Calculated properties

At the r2SCAN+rVV10 level, a freestanding ZrO₂ membrane with (101) faces and 2 cation layers, derived from the tetragonal P42/nmc polymorph (Miller indices refer to a 3.6 × 3.6 × 5.2 Å cell, 4 O per 45 Å² cell on each surface replaced by 2 F each) (remark: not checked against measurements; the film left that phase as it relaxed, and what it became depends on the search; the phase may yet survive in DFT) shows a mean bond length of F bound to 2 cations (inside the film) of 2.22 Å, a mean Bader charge of F bound to 2 cations (inside the film) of -0.81 e, a mean bond length of F bound to 3 cations (inside the film) of 2.28 Å and a mean Bader charge of F bound to 3 cations (inside the film) of -0.80 e. At the r2SCAN+rVV10 level, a vacuum-separated Hf₀.₅Zr₀.₅O₂ (111) slab containing 5 cation planes and constructed from the non-centrosymmetric orthorhombic structure (space group Pca2_1) (polar axis: c, cation order: alternating Hf/Zr planes, cell: 1×2 (91 Å²), positive face: 1 F⁻ added per cell, negative face: 1 O replaced with F per cell) (remark: not checked against measurements) shows a mean cation–F bond length for 2-coordinate F on the negatively polarized surface of 2.18 Å, a mean Bader charge q_B of fluorine with 2 cation neighbours at the negatively polarised face of -0.79 e, a mean cation–O bond length for 2-coordinate O on the negatively polarized surface of 1.99 Å, a mean Bader charge q_B of oxygen with 2 cation neighbours at the negatively polarised face of -1.26 e, a mean cation–O bond length for 3-coordinate O on the negatively polarized surface of 2.15 Å and a mean Bader charge q_B of oxygen with 3 cation neighbours at the negatively polarised face of -1.33 e. At the r2SCAN+rVV10 level, a (111) slab in vacuum with 5 cation layers cut from bulk rhombohedral HfO₂ (space group R3) (indices referred to a 5.1 × 5.1 × 5.1 Å cell, 1 F⁻ adsorbed on the positive surface and as many F substituting for O on the negative surface per 44 Å² cell) (remark: not checked against measurements; it may have no barrier to the lower form; only metastable) shows a mean cation–F bond length for 2-coordinate F on the negatively polarized surface of 2.15 Å, a mean Bader charge q_B of fluorine with 2 cation neighbours at the negatively polarised face of -0.77 e, a mean cation–O bond length for 2-coordinate O on the negatively polarized surface of 2.00 Å, a mean Bader charge q_B of oxygen with 2 cation neighbours at the negatively polarised face of -1.27 e, a mean cation–O bond length for 3-coordinate O on the negatively polarized surface of 2.13 Å and a mean Bader charge q_B of oxygen with 3 cation neighbours at the negatively polarised face of -1.33 e. According to r2SCAN+rVV10, a free-standing rock-salt (Fm-3m) MgO(210) slab with 16 cation layers (2×1 in-plane cell, uptake of 2 HF per face per 39 Å²) (remark: not checked against measurements) has a mean bond length of surface fluorine with 2 cation neighbours of 1.95 Å, a Bader partial charge averaged over surface fluorine atoms bridging 2 cations of -0.88 e, a mean bond length of surface oxygen with 5 cation neighbours of 2.06 Å, a Bader partial charge averaged over surface oxygen atoms bridging 5 cations of -1.65 e, a mean cation–OH bond distance for 4-fold coordinated OH at the surface of 2.11 Å and an average Bader charge per surface OH group with 4 cation neighbors of -0.85 e. According to r2SCAN+rVV10, a free-standing (-201) film of 6 cation layers cut from β (C2/m) Ga2O3 (indexed on a 12.2 × 3.0 × 5.8 Å cell, 2×1 cell, with 2 HF taken up on each face per 45 Å² cell) (remark: not checked against measurements) has a mean bond length of surface fluorine with 2 cation neighbours of 2.03 Å, a Bader partial charge averaged over surface fluorine atoms bridging 2 cations of -0.77 e, a mean bond length of surface fluorine with 3 cation neighbours of 2.09 Å, a Bader partial charge averaged over surface fluorine atoms bridging 3 cations of -0.78 e, a mean bond length of surface oxygen with 3 cation neighbours of 1.91 Å and a Bader partial charge averaged over surface oxygen atoms bridging 3 cations of -1.29 e. At the r2SCAN+rVV10 level, a freestanding (0001)-oriented film of wurtzite GaN (P63mc, 6 cation layers thick) (2×2 surface unit cell, area 35 Å², 3 F⁻ added to the positively charged face and an equal number of H⁺ to the negatively charged face) (remark: not checked against measurements) shows a mean bond distance from F to its 2 nearest-neighbor cations at the surface the polarization points toward of 2.09 Å, an average Bader charge of 2-fold coordinated F on the positive polar surface of -0.77 e, a mean bond distance from N to its 4 nearest-neighbor cations at the surface the polarization points toward of 1.95 Å and an average Bader charge of 4-fold coordinated N on the positive polar surface of -1.58 e.